First-principles data

Task: estimate the r2SCAN result for monoclinic Ca7Ru16SiO48 in Cm, no. 8.
Answer: bulk modulus 104 GPa

Q: What does r2SCAN give for orthorhombic Sc3As2 in Pnma, no. 62?
A: The bulk modulus is 91 GPa.

Task: estimate the r2SCAN+rVV10 result for La2Bi4O9 in C2.
Answer: bulk modulus 87 GPa

Task: estimate the r2SCAN+rVV10 result for tetragonal Ag2GaBS4 in I-4, no. 82.
Answer: bulk modulus 84 GPa

Q: What does r2SCAN give for orthorhombic HoNiSi in Pnma, no. 62?
A: The bulk modulus is 121 GPa.

Q: What does r2SCAN+rVV10 give for orthorhombic Ga2AlN3 in Imm2, no. 44?
A: The bulk modulus is 204 GPa.

Task: estimate the r2SCAN result for trigonal ZrTiInN in P-3m1, no. 164.
Answer: bulk modulus 143 GPa

Q: What does LDA give for Ta2CTe2 in P-3m1?
A: The bulk modulus is 71 GPa.

Q: What does r2SCAN give for HfVO4 in P2/c?
A: The bulk modulus is 246 GPa.

Task: estimate the r2SCAN+U result for cubic BaCu3Sn4O12 in Im-3, no. 204.
Answer: bulk modulus 194 GPa

Task: estimate the r2SCAN result for hexagonal YRu3B2 in P6/mmm, no. 191.
Answer: bulk modulus 236 GPa

Q: What does PBEsol give for tetragonal Ti4O5 in I4/m, no. 87?
A: The bulk modulus is 220 GPa.

Task: estimate the r2SCAN+U result for monoclinic LiFeGe2O6 in C2/c, no. 15.
Answer: bulk modulus 92 GPa

Task: estimate the r2SCAN+U result for trigonal RbK2GdV2O8 in P-3m1, no. 164.
Answer: bulk modulus 49 GPa

Measurements on ZnFe2O4 (franklinite, Fd-3m) find a bulk modulus of 174.8 GPa (adiabatic, ultrasonic).
Q: What does r2SCAN+U give for orthorhombic zinc iron oxide in Imma, no. 74?
A: The bulk modulus is 192 GPa.

Task: estimate the r2SCAN result for monoclinic Nb2Se3 in P2_1/m, no. 11.
Answer: bulk modulus 71 GPa

Q: What does r2SCAN give for monoclinic Ti5VC3 in C2/m, no. 12?
A: The bulk modulus is 149 GPa.

Task: estimate the r2SCAN result for Er4Pb2C in I4/mmm.
Answer: bulk modulus 73 GPa

Task: estimate the r2SCAN result for B2 YRh in Pm-3m.
Answer: bulk modulus 117 GPa

Task: estimate the r2SCAN+rVV10 result for trigonal Ni2Te in P-3m1, no. 164.
Answer: bulk modulus 59 GPa

Q: What does r2SCAN give for tetragonal CdInGaTe4 in I-4, no. 82?
A: The bulk modulus is 28 GPa.

Task: estimate the r2SCAN result for Ta4NbOs3 in Pmmm.
Answer: bulk modulus 275 GPa

Task: estimate the r2SCAN result for tetragonal CaLa2Rh4Ge3 in P-4m2, no. 115.
Answer: bulk modulus 113 GPa

Task: estimate the r2SCAN result for triclinic Gd8Lu7ScO24 in P-1, no. 2.
Answer: bulk modulus 162 GPa

Q: What does r2SCAN give for NdGaTe2 in P21/m?
A: The bulk modulus is 50 GPa.

Q: What does r2SCAN give for cubic MgZr3N4 in Pm-3m, no. 221?
A: The bulk modulus is 245 GPa.

Q: What does r2SCAN give for Nb48Si15As in P1?
A: The bulk modulus is 189 GPa.

Task: estimate the r2SCAN+rVV10 result for tetragonal Sr3ZrO5 in I4/mcm, no. 140.
Answer: bulk modulus 75 GPa

Task: estimate the r2SCAN+rVV10 result for tetragonal BaIr2Sn2 in P4/nmm, no. 129.
Answer: bulk modulus 111 GPa

Task: estimate the r2SCAN result for trigonal Zr6C2N in P-3m1, no. 164.
Answer: bulk modulus 132 GPa

Q: What does r2SCAN+rVV10 give for orthorhombic PtSiSb in Pbca, no. 61?
A: The bulk modulus is 140 GPa.

Task: estimate the r2SCAN result for orthorhombic Ti4V3Mn5 in Amm2, no. 38.
Answer: bulk modulus 110 GPa